Simulation summary

With PET-OMat-S (machine-learned potential), we obtain for the Mg-Rh-Ni compound Mg4RhNi in P4/mmm an energy of formation of -0.3 eV/atom. With DFT (PBEsol), we obtain for the Ca-Ni-Cu compound Ca3NiCu in P2_1/m an energy of formation of 0.0 eV/atom. With PET-OMAD-S (machine-learned potential), we obtain for the Au-Cu compound AuCu8 in I4/mmm an energy of formation of 0.0 eV/atom. With DFT (PBEsol), we obtain for La2Pd5PtSi (lanthanum palladium platinum silicide) in Cm an energy of formation of -0.9 eV/atom. Calculations on the Co-Cu-Al compound Co3Cu4Al7 in P4/mmm with mBEEF (remark: doubtful: it includes the strain energy of another functional's geometry) yield an energy of formation of -0.5 eV/atom. With HSE06 hybrid DFT, we obtain for Mo8C3P in P422 an energy of formation of 0.1 eV/atom. Calculations on Hf4RhCu in P4/mmm with r2SCAN meta-GGA yield an energy of formation of -0.4 eV/atom. With DFT-LDA, we obtain for the Co-In compound CoIn8 in P-62m (remark: doubtful: it includes the strain energy of another functional's geometry) an energy of formation of 0.0 eV/atom. With DFT (PBEsol), we obtain for Ag2CuSnS4 (silver copper tin sulfide) in I-4 an energy of formation of -0.3 eV/atom. With rVV10, we obtain for a sheet of ScInS3 in P21/m (1 layer) an energy of formation of -1.3 eV/atom. Calculations on the Ti-Co compound TiCo8 in I4/mmm with DFT (PBEsol) yield an energy of formation of -0.1 eV/atom. With PET-MAD-S 1.6 (machine-learned potential), we obtain for an isolated sheet of Sn2HfF8 (tin hafnium fluoride) in C2/m (1 layer thick) (remark: doubtful: it includes the strain energy of another functional's geometry) an energy of formation of -3.1 eV/atom.